First-principles data

compound; symmetry; system; functional; result; lab value
Cl6CrK2V; I4/m, #87; -; r2SCAN+U; "ρ 2.69 g/cm³; E_hull (compound itself excluded from the hull) 17 meV per atom"; -
PbSiAs2; I-42d; -; r2SCAN meta-GGA; "ρ 6.34 g/cm³; E_hull (compound itself excluded from the hull) 103 meV per atom; cohesive energy per atom 3.32 eV per atom"; -
C4K3Pt2Rb; P63mc, #186; -; r2SCAN meta-GGA; "ρ 4.39 g/cm³; E_hull (compound itself excluded from the hull) 33 meV per atom; cohesive energy per atom 4.65 eV per atom"; -
O11Th4Y2; Cm, #8; -; r2SCAN meta-GGA; "ρ 8.37 g/cm³; cohesive energy per atom 7.76 eV per atom"; -
AlMg2O6Ta; R3, #146; -; r2SCAN meta-GGA; "ρ 5.74 g/cm³; E_hull (compound itself excluded from the hull) 34 meV per atom; cohesive energy per atom 6.33 eV per atom"; -
CrF6Rb2; Fm-3m, #225; -; r2SCAN+U; "ρ 3.66 g/cm³; E_hull (compound itself excluded from the hull) 8 meV per atom"; -
Co5H3; C2/m, #12; -; DFT (PBE); "ρ 8.25 g/cm³; E_hull (compound itself excluded from the hull) 43 meV per atom; cohesive energy per atom 3.95 eV per atom; electronic density of states at the Fermi level N(E_F) 0.70 per eV per atom"; -
Cd3K5O8Rb5; P1, #1; -; r2SCAN meta-GGA; "ρ 4.15 g/cm³; E_hull (compound itself excluded from the hull) 65 meV per atom; cohesive energy per atom 2.80 eV per atom"; -
Sr2Os3B5; C2; -; DFT (PBE); "ρ 8.98 g/cm³; E_hull (compound itself excluded from the hull) -42 meV per atom; cohesive energy per atom 6.28 eV per atom; electronic density of states at the Fermi level N(E_F) 0.36 per eV per atom"; -
Fe2NaO6Sr; Fm-3m, #225; -; r2SCAN meta-GGA; "ρ 4.96 g/cm³; E_hull (compound itself excluded from the hull) 71 meV per atom; cohesive energy per atom 4.74 eV per atom; electronic density of states at the Fermi level N(E_F) 0.27 per eV per atom"; -
Rb2Pt3S4; Fmmm; -; r2SCAN+rVV10; "ρ 6.68 g/cm³; E_hull (compound itself excluded from the hull) 16 meV per atom; cohesive energy per atom 4.42 eV per atom"; -
AsIrLiRh; P4/nmm, #129; -; r2SCAN meta-GGA; "ρ 12.19 g/cm³; E_hull (compound itself excluded from the hull) 115 meV per atom; electronic density of states at the Fermi level N(E_F) 0.37 per eV per atom"; -
LaBi (lanthanum bismuthide); P4/mmm, #123; no spin; r2SCAN meta-GGA; "ρ 8.92 g/cm³; cohesive energy per atom 4.14 eV per atom; electronic density of states at the Fermi level N(E_F) 0.298 per eV per atom"; -
Li2N2Sn; P-3m1, #164; -; r2SCAN meta-GGA; "ρ 5.34 g/cm³; E_hull (compound itself excluded from the hull) -64 meV per atom; cohesive energy per atom 3.57 eV per atom"; -
Ge3Ni4Sr; P4/mmm, #123; -; r2SCAN meta-GGA; "ρ 7.08 g/cm³; cohesive energy per atom 4.35 eV per atom; electronic density of states at the Fermi level N(E_F) 0.60 per eV per atom"; -
GeLaPt; Pnma, #62; no spin; r2SCAN meta-GGA; "ρ 10.31 g/cm³; cohesive energy per atom 5.64 eV per atom; electronic density of states at the Fermi level N(E_F) 0.758 per eV per atom"; -
CuLa2O6Ti; P21/m, #11; -; r2SCAN meta-GGA; "ρ 6.48 g/cm³; E_hull (compound itself excluded from the hull) 17 meV per atom; cohesive energy per atom 6.43 eV per atom"; -
ZnF2 (zinc difluoride); I-42d, #122; -; DFT (PBE); "ρ 2.32 g/cm³; E_hull (compound itself excluded from the hull) 89 meV per atom; cohesive energy per atom 3.35 eV per atom"; ZnF2 (P42/mnm): density 4.95 g/cm³ (298 K), cohesive energy 3.63 eV per atom (heats of formation)
AuCsS; Cmcm, #63; -; DFT (PBE); "ρ 5.51 g/cm³; E_hull (compound itself excluded from the hull) -21 meV per atom; cohesive energy per atom 3.08 eV per atom"; -
FeMnO3; Cc, #9; -; r2SCAN+U; ρ 5.17 g/cm³; FeMnO3 (bixbyite, Ia-3): density 5.032 g/cm³ (X-ray)
Rb2CoO3; Cmcm; -; r2SCAN+rVV10; "ρ 3.96 g/cm³; E_hull (compound itself excluded from the hull) 32 meV per atom; cohesive energy per atom 4.01 eV per atom"; -
Sc2Cu3Si; P63/mmc; -; r2SCAN meta-GGA; "ρ 5.81 g/cm³; E_hull (compound itself excluded from the hull) 8 meV per atom; cohesive energy per atom 4.53 eV per atom; electronic density of states at the Fermi level N(E_F) 0.51 per eV per atom"; -
ThNI; P4/nmm; -; r2SCAN+rVV10; "ρ 7.92 g/cm³; E_hull (compound itself excluded from the hull) -370 meV per atom; cohesive energy per atom 6.26 eV per atom"; -
CsKN4Tc2; I-4, #82; -; r2SCAN meta-GGA; "ρ 4.63 g/cm³; E_hull (compound itself excluded from the hull) 21 meV per atom; cohesive energy per atom 4.45 eV per atom; electronic density of states at the Fermi level N(E_F) 0.40 per eV per atom"; -